PBEsol on r2SCAN geometries run on amorphous SiO2 between Pt(111) electrodes, mean line of the regular Pt atoms inside the electrode in a stack (remark: one small model of the interface; the stack has a lower, rebuilt form) finished: standard deviation over atoms of the initial-state Pt 4f shift = 0.04 eV